Simulation summary

## Rh adatom on free-standing single-layer 1H-MoS2 under 6% biaxial tensile strain, with one S vacancy in the top face and one in the bottom face as close as possible
r²SCAN+rVV10 results
remark: this method missed its lab check
adsorption energy at the most stable site, relative to the isolated atom (positive = bound): 6.48 eV
energy at the top of the pass-through barrier, relative to the atom far from the sheet: -6.09 eV
relative energy of the deepest site (zero: Rh atom in its bulk): -0.69 eV
energy of the penetration transition state referenced to bulk Rh: -0.30 eV
energy at the most stable site relative to an adatom on the pristine sheet: -3.09 eV
energy difference between the penetration transition state and an adatom on the pristine sheet, positive if the transition state is higher: -2.70 eV

## free-standing defect-free h-BN monolayer with one Pd adatom, at 2% biaxial tensile strain
RPBE on r²SCAN+rVV10 geometries results
remark: the same calculation in r2SCAN+rVV10 missed its lab check
adsorption energy at the most stable site, relative to the isolated atom (positive = bound): 0.57 eV
energy at the top of the pass-through barrier, relative to the atom far from the sheet: 6.30 eV

## one Cu atom on free-standing monolayer 1H-WS2 with O in place of one S of the upper face
HSE06+rVV10 on r²SCAN+rVV10 geometries results
remark: the same calculation in r2SCAN+rVV10 missed its lab check
adsorption energy at the most stable site, relative to the isolated atom (positive = bound): 0.95 eV
energy at the top of the pass-through barrier, relative to the atom far from the sheet: 3.82 eV
energy at the most stable site relative to an adatom on the pristine sheet: 0.01 eV
energy difference between the penetration transition state and an adatom on the pristine sheet, positive if the transition state is higher: 4.78 eV

## one Al atom on free-standing pristine monolayer 1T-HfSe2
RPBE on r²SCAN+rVV10 geometries results
remark: the same calculation in r2SCAN+rVV10 missed its lab check
adsorption energy at the most stable site, relative to the isolated atom (positive = bound): 1.98 eV

## Li/1H-WS2 free-standing monolayer with two adjacent top-face S monovacancies (one Li atom)
r²SCAN+rVV10 results
remark: this method missed its lab check
adsorption energy at the most stable site, relative to the isolated atom (positive = bound): 2.49 eV
energy at the top of the pass-through barrier, relative to the atom far from the sheet: 2.84 eV
relative energy of the deepest site (zero: Li atom in its bulk): -0.87 eV
energy of the penetration transition state referenced to bulk Li: 4.46 eV
energy at the most stable site relative to an adatom on the pristine sheet: -1.05 eV
energy difference between the penetration transition state and an adatom on the pristine sheet, positive if the transition state is higher: 4.28 eV

## Cu (Fm-3m), Zr-H pair (Zr on Cu's site and interstitial H), 108-site supercell, 2.07 Å apart, sharing 4 host neighbours, H beside 5 Cu
r²SCAN results
remark: not checked against measurements
E_bind (> 0 attractive, < 0 repulsive): 0.053 eV

## one Al atom on free-standing pristine monolayer 1H-TaS2
r²SCAN+rVV10 on rev-vdW-DF2 geometries results
remark: this method missed its lab check; noisy, as this method makes the sheet falsely magnetic
adsorption energy at the most stable site, relative to the isolated atom (positive = bound): 3.40 eV
energy at the top of the pass-through barrier, relative to the atom far from the sheet: 0.09 eV

## single Mn atom on free-standing graphene with a four-atom hole made by removing one C and the three atoms bonded to it, whose 6 rim atoms each carry one H
rev-vdW-DF2 on r²SCAN+rVV10 geometries results
remark: the same calculation in r2SCAN+rVV10 missed its lab check
adsorption energy at the most stable site, relative to the isolated atom (positive = bound): 1.05 eV
energy at the top of the pass-through barrier, relative to the atom far from the sheet: -0.57 eV
energy at the most stable site relative to an adatom on the pristine sheet: -0.85 eV
energy difference between the penetration transition state and an adatom on the pristine sheet, positive if the transition state is higher: -0.37 eV

## single Zr atom on free-standing graphene with a six-atom vacancy (one ring removed) whose 6 edge atoms are each terminated by one H
RPBE on r²SCAN+rVV10 geometries results
remark: the same calculation in r2SCAN+rVV10 missed its lab check; a site away from the opening is lower
adsorption energy at the most stable site, relative to the isolated atom (positive = bound): 1.88 eV
energy at the most stable site relative to an adatom on the pristine sheet: -0.49 eV

## lone ruthenium atom on a free-standing one-layer 1T-HfS2 membrane with two S vacancies, one in each face and as near each other as possible
HSE06+rVV10 on r²SCAN+rVV10 geometries results
remark: the same calculation in r2SCAN+rVV10 missed its lab check
adsorption energy at the most stable site, relative to the isolated atom (positive = bound): 6.21 eV
energy at the top of the pass-through barrier, relative to the atom far from the sheet: -4.47 eV
energy at the most stable site relative to an adatom on the pristine sheet: -1.94 eV
energy difference between the penetration transition state and an adatom on the pristine sheet, positive if the transition state is higher: -0.20 eV

## Ag (Fm-3m), In-Rh complex formed by replacing two Ag atoms with one In and one Rh, 108-site supercell, pair separation 4.13 Å, lattice-site separation 4.11 Å, 4 common host neighbors
PBEsol on rescaled r²SCAN geometries results
remark: the same calculation in r2SCAN missed its lab check on indium's pairs in Cu and Ag; may not be converged with the k-mesh
E_bind (> 0 attractive, < 0 repulsive): -0.027 eV

## one Cr atom on free-standing monolayer 1H-MoS2 with one S vacancy in the upper face
RPBE on r²SCAN+rVV10 geometries results
remark: the same calculation in r2SCAN+rVV10 missed its lab check
adsorption energy at the most stable site, relative to the isolated atom (positive = bound): 2.32 eV
energy at the top of the pass-through barrier, relative to the atom far from the sheet: 1.10 eV
energy at the most stable site relative to an adatom on the pristine sheet: -1.49 eV
energy difference between the penetration transition state and an adatom on the pristine sheet, positive if the transition state is higher: 1.93 eV

## one tin atom on an unsupported, defect-free monolayer of 1T-HfS2
RPBE on r²SCAN+rVV10 geometries results
remark: the same calculation in r2SCAN+rVV10 missed its lab check; may not be converged
adsorption energy at the most stable site, relative to the isolated atom (positive = bound): 1.60 eV
energy at the top of the pass-through barrier, relative to the atom far from the sheet: 2.56 eV

## one Mo atom on free-standing pristine monolayer 1H-WSe2, at 4% biaxial tension
HSE06+rVV10 on r²SCAN+rVV10 geometries results
remark: the same calculation in r2SCAN+rVV10 missed its lab check
adsorption energy at the most stable site, relative to the isolated atom (positive = bound): 3.76 eV

## single Mo adatom on free-standing monolayer h-BN with an H-terminated six-atom ring vacancy (6 rim atoms, one H each)
HSE06+rVV10 on r²SCAN+rVV10 geometries results
remark: the same calculation in r2SCAN+rVV10 missed its lab check; a lower state that displaces an atom of the sheet isn't counted
adsorption energy at the most stable site, relative to the isolated atom (positive = bound): 0.28 eV
energy at the most stable site relative to an adatom on the pristine sheet: -0.04 eV

## one nickel atom on an unsupported, defect-free monolayer of 1T-HfS2
HSE06+rVV10 on r²SCAN+rVV10 geometries results
remark: the same calculation in r2SCAN+rVV10 missed its lab check
adsorption energy at the most stable site, relative to the isolated atom (positive = bound): 3.34 eV
energy at the top of the pass-through barrier, relative to the atom far from the sheet: -0.71 eV

## one Ni atom on a free-standing GaSe monolayer missing one Se atom from its upper face
RPBE on r²SCAN+rVV10 geometries results
remark: the same calculation in r2SCAN+rVV10 missed its lab check
adsorption energy at the most stable site, relative to the isolated atom (positive = bound): 4.69 eV
energy at the top of the pass-through barrier, relative to the atom far from the sheet: -2.36 eV

## single Li atom on freestanding 1H-MoS2 monolayer with an S divacancy formed by removing the top and bottom S atoms of one column
rev-vdW-DF2 on r²SCAN+rVV10 geometries results
remark: the same calculation in r2SCAN+rVV10 missed its lab check
adsorption energy at the most stable site, relative to the isolated atom (positive = bound): 2.46 eV
energy at the most stable site relative to an adatom on the pristine sheet: -0.74 eV

## one Ru adatom on unsupported graphene with one missing C atom, under 6% biaxial tension
RPBE on r²SCAN+rVV10 geometries results
remark: the same calculation in r2SCAN+rVV10 missed its lab check
adsorption energy at the most stable site, relative to the isolated atom (positive = bound): 9.14 eV
energy at the top of the pass-through barrier, relative to the atom far from the sheet: -7.40 eV
energy at the most stable site relative to an adatom on the pristine sheet: -7.46 eV
energy difference between the penetration transition state and an adatom on the pristine sheet, positive if the transition state is higher: -5.72 eV

## free-standing defect-free h-BN monolayer with one W adatom, at 4% biaxial tensile strain
rev-vdW-DF2 on r²SCAN+rVV10 geometries results
remark: the same calculation in r2SCAN+rVV10 missed its lab check
adsorption energy at the most stable site, relative to the isolated atom (positive = bound): 0.44 eV
energy at the top of the pass-through barrier, relative to the atom far from the sheet: 2.18 eV

## Ta single atom on defective free-standing 1H-MoTe2 monolayer with one missing Mo atom
RPBE on r²SCAN+rVV10 geometries results
remark: the same calculation in r2SCAN+rVV10 missed its lab check
adsorption energy at the most stable site, relative to the isolated atom (positive = bound): 11.25 eV
energy at the top of the pass-through barrier, relative to the atom far from the sheet: -4.02 eV
energy at the most stable site relative to an adatom on the pristine sheet: -9.58 eV
energy difference between the penetration transition state and an adatom on the pristine sheet, positive if the transition state is higher: -2.35 eV

## Li adatom on a free-standing graphene monolayer with one missing C atom
RPBE on r²SCAN+rVV10 geometries results
remark: the same calculation in r2SCAN+rVV10 missed its lab check
adsorption energy at the most stable site, relative to the isolated atom (positive = bound): 2.59 eV
energy at the top of the pass-through barrier, relative to the atom far from the sheet: 0.16 eV
energy at the most stable site relative to an adatom on the pristine sheet: -1.56 eV
energy difference between the penetration transition state and an adatom on the pristine sheet, positive if the transition state is higher: 1.19 eV

## K single atom on defective free-standing 1H-WSe2 monolayer with one missing W atom
RPBE on r²SCAN+rVV10 geometries results
remark: the same calculation in r2SCAN+rVV10 missed its lab check
adsorption energy at the most stable site, relative to the isolated atom (positive = bound): 2.18 eV
energy at the top of the pass-through barrier, relative to the atom far from the sheet: 0.75 eV
energy at the most stable site relative to an adatom on the pristine sheet: -1.71 eV
energy difference between the penetration transition state and an adatom on the pristine sheet, positive if the transition state is higher: 1.21 eV

## Al (Fm-3m), Mo_Al + H_i defect complex, 108-site supercell, pair separation 4.35 Å, 1 common host neighbor, H coordinated by 4 Al
PBEsol on rescaled r²SCAN geometries results
remark: not checked against measurements; takes r2SCAN's k-mesh correction, which is too large for this functional; may not be converged with the k-mesh
E_bind (> 0 attractive, < 0 repulsive): -0.031 eV

## one Rh atom on unsupported monolayer h-BN with a four-atom pore (one B and its three neighbours missing)
r²SCAN+rVV10 results
remark: this method missed its lab check
adsorption energy at the most stable site, relative to the isolated atom (positive = bound): 4.65 eV
relative energy of the deepest site (zero: Rh atom in its bulk): 1.14 eV
energy at the most stable site relative to an adatom on the pristine sheet: -3.65 eV

## Sb/1H-WS2 free-standing monolayer with two adjacent top-face S monovacancies (one Sb atom)
RPBE on r²SCAN+rVV10 geometries results
remark: the same calculation in r2SCAN+rVV10 missed its lab check
adsorption energy at the most stable site, relative to the isolated atom (positive = bound): 2.21 eV
energy at the top of the pass-through barrier, relative to the atom far from the sheet: 4.62 eV
energy at the most stable site relative to an adatom on the pristine sheet: -2.30 eV
energy difference between the penetration transition state and an adatom on the pristine sheet, positive if the transition state is higher: 4.53 eV

## one Ir adatom on unsupported graphene with one missing C atom, under 4% biaxial tension
RPBE on r²SCAN+rVV10 geometries results
remark: the same calculation in r2SCAN+rVV10 missed its lab check
adsorption energy at the most stable site, relative to the isolated atom (positive = bound): 9.44 eV
energy at the top of the pass-through barrier, relative to the atom far from the sheet: -7.55 eV
energy at the most stable site relative to an adatom on the pristine sheet: -8.49 eV
energy difference between the penetration transition state and an adatom on the pristine sheet, positive if the transition state is higher: -6.59 eV

## one Ir atom on a free-standing InSe monolayer missing one Se atom from its upper face
RPBE on r²SCAN+rVV10 geometries results
remark: the same calculation in r2SCAN+rVV10 missed its lab check
adsorption energy at the most stable site, relative to the isolated atom (positive = bound): 6.22 eV
energy at the top of the pass-through barrier, relative to the atom far from the sheet: -2.96 eV

## single Fe atom on freestanding 1H-WS2 monolayer with an S divacancy formed by removing the top and bottom S atoms of one column
HSE06+rVV10 on r²SCAN+rVV10 geometries results
remark: the same calculation in r2SCAN+rVV10 missed its lab check
adsorption energy at the most stable site, relative to the isolated atom (positive = bound): 2.84 eV
energy at the top of the pass-through barrier, relative to the atom far from the sheet: 1.03 eV
energy at the most stable site relative to an adatom on the pristine sheet: -2.22 eV
energy difference between the penetration transition state and an adatom on the pristine sheet, positive if the transition state is higher: 1.66 eV

## Ir (Fm-3m), pair formed by an off-center O_Ir substitutional defect and an interstitial N atom, 108-site cell, pair separation 2.27 Å, no common host neighbours, N with 3 and O with 3 Ir neighbours
RPBE on rescaled r²SCAN geometries results
remark: not checked against measurements; may include binding to the vacancy beside O; the interaction reaches far, so further shells and periodic images may matter
E_bind (> 0 attractive, < 0 repulsive): 0.774 eV

## single Ir atom on freestanding 1H-WS2 monolayer with an S divacancy formed by removing the top and bottom S atoms of one column
rev-vdW-DF2 on r²SCAN+rVV10 geometries results
remark: the same calculation in r2SCAN+rVV10 missed its lab check
adsorption energy at the most stable site, relative to the isolated atom (positive = bound): 5.51 eV
energy at the top of the pass-through barrier, relative to the atom far from the sheet: -3.16 eV
energy at the most stable site relative to an adatom on the pristine sheet: -2.42 eV
energy difference between the penetration transition state and an adatom on the pristine sheet, positive if the transition state is higher: -0.08 eV

## one Hf atom on free-standing monolayer 1H-MoSe2 with one Se vacancy in the upper face
r²SCAN+rVV10 results
remark: this method missed its lab check
adsorption energy at the most stable site, relative to the isolated atom (positive = bound): 6.90 eV
relative energy of the deepest site (zero: Hf atom in its bulk): -0.22 eV
energy at the most stable site relative to an adatom on the pristine sheet: -4.59 eV